crystal & space group & system & theory & remark & result \\
\hline
calcium molybdenum oxide Ca2MoO5 & #5 & (100)-oriented surface, 12.9 Å thick layer & LAK & - & ionization energy 5.6 eV \\
vanadium iridium carbide V2IrC & #194 & (11-20)-oriented surface, 4.2 Å thick layer & GGA-PBEsol & - & density of states within about 0.2 eV of the Fermi level 1.127 states/eV per atom \\
LaRh6Si3Sb & P-6m2 & neutral Rh vacancy (4-fold site), 33-atom cell & HISS & - & density of states within about 0.4 eV of the Fermi level 0.288 states/eV per atom \\
TiMo7 intermetallic & #123 & - & r2SCAN+D3(BJ)-ATM & - & density of states within about 0.4 eV of the Fermi level 0.515 states/eV per atom \\
LaPd2Al3 intermetallic & #191 & nickel substituting for palladium, sublattice concentration 1/12 & GGA-PBEsol & - & substitution energy 0.8 eV \\
Ta4AlC3 & P63/mmc & Mg substituting for Ta (6-fold site), 12.5% Mg & GGA-PBEsol & - & density of states within about 0.4 eV of the Fermi level 0.256 states/eV per atom \\
CoPd2 intermetallic & #139 & (001)-oriented surface, 11.1 Å thick layer & r²SCAN & - & density of states within about 0.2 eV of the Fermi level 0.658 states/eV per atom; spin polarisation near the Fermi level -50.43 %; largest spin moment on one atom 2.248 μB \\
hafnium cobalt silicide HfCoSi & #62 & - & vdW-DF-C09 & doubtful: it includes the strain energy of another functional's geometry & energy of formation -0.9 eV/atom \\
Ag2GeS3 & #44 & (100)-oriented surface, 7.6 Å thick layer & HSE & - & electron affinity 3.9 eV \\
Nb2In intermetallic & #139 & - & r²SCAN & - & lattice constant a 3.498 Å; lattice constant c 9.491 Å \\
Zr2TaSe5Te & P1 & neutral Se vacancy (site 4 of 5), 36-atom cell, from the pure elements & HSE06+D3(BJ) & doubtful: it includes the strain energy of another functional's geometry & defect formation energy 3.3 eV \\
calcium iron cobalt carbide CaFeCoC2 & #119 & (100)-oriented surface, 6.8 Å thick layer & DFT-LDA & - & electron affinity 4.2 eV \\
NbRhAl2 intermetallic & #123 & (110)-oriented surface, 8.3 Å thick layer & r²SCAN & - & density of states within about 0.2 eV of the Fermi level 0.599 states/eV per atom \\
Ag10Au2AlSn3 intermetallic & #25 & near configuration & WC & - & density of states within about 0.4 eV of the Fermi level 0.284 states/eV per atom \\
Y8CN3 & #166 & neutral native yttrium interstitial, 48 atoms per supercell & r²SCAN & doubtful: the result may have an error that comes from the set-up or the analysis & largest shift of a host atom 2.277 Å \\
scandium iron silicide Sc2Fe3Si & #194 & - & r²SCAN & - & density of states within about 0.4 eV of the Fermi level 0.729 states/eV per atom; spin polarisation near the Fermi level -38.01 %; largest spin moment on one atom 2.363 μB \\
Ca2YAg & P4mm & - & optB88-vdW & doubtful: it includes the strain energy of another functional's geometry & energy of formation -0.1 eV/atom \\
In2STe2 & #8 & neutral indium vacancy, 35 atoms per supercell & GGA-PBEsol & doubtful: the moment doesn't fit the electron count, so bands are partly filled on this k-mesh & net spin moment of the cell 0.541 μB; largest spin moment on one atom 0.120 μB \\
MgYCu2 intermetallic & #225 & (110)-oriented surface, 11.6 Å thick layer & r2SCAN+D3(BJ)+SOC & - & surface energy 1.4 J/m2 \\
CaIrAl4Si2 & P4/mmm & Sr substituting for Ca, 1 in 4 & r²SCAN & - & lattice constant a 4.160 Å; lattice constant c 8.360 Å; mean distance from the doped site to its 16 nearest neighbours 3.337 Å; change in volume per atom 0.736 % \\
Si2N2O & #36 & tungsten substituting for silicon, sublattice concentration 1/24 & vdW-DF2 & doubtful & calculated widest gap near the Fermi level 2.402 eV \\
manganese cobalt selenide MnCo2Se6 & #12 & - & HSE & - & net moment 0.3 μB/atom \\
MnFe2PdNi2 & P4mm & (110) surface, 3.7 Å film & r²SCAN & - & net moment 2.1 μB/atom \\
indium bismuth telluride In5Bi2Te & #42 & neutral tellurium vacancy, 32 atoms per supercell & DFT-LDA & - & density of states within about 0.4 eV of the Fermi level 0.482 states/eV per atom \\
beryllium zinc selenide BeZn3Se4 & #160 & - & r2SCAN+rVV10 & - & volume 21 Å³/atom \\
scandium iron silicide ScFeSi & #139 & (100)-oriented surface, 5.8 Å thick layer & GGA-PBEsol & - & work function 4.3 eV \\
manganese sulfide MnS2 & #166 & 2D form, number of layers: 3 & rev-vdW-DF2 & - & mean distance to the nearest neighbour 2.318 Å; height between the outermost atoms 14.03 Å; mean spacing of the layers 5.669 Å \\
chalcopyrite ZnSiAs2 & #122 & niobium substituting for zinc, dopant: Nb, 25% & r²SCAN & - & lattice constant a 5.648 Å; lattice constant c 11.04 Å; mean distance from the doped site to its 4 nearest neighbours 2.496 Å; change in volume per atom 2.594 % \\
BaPd2InAl & P4/nmm & (100) surface, 6.8 Å film & mBEEF & - & work function 3.5 eV \\
rubidium lutetium oxide RbLuO2 & #194 & (11-20)-oriented surface, 6.8 Å thick layer & vdW-DF-C09 & - & ionization energy 2.7 eV \\
manganese germanide MnGe2 & #140 & (100)-oriented surface, 11.7 Å thick layer & r2SCAN+rVV10 & - & work function 4.7 eV \\
lanthanum indium germanide La3InGe & #69 & - & HSE & - & density of states within about 0.2 eV of the Fermi level 0.620 states/eV per atom \\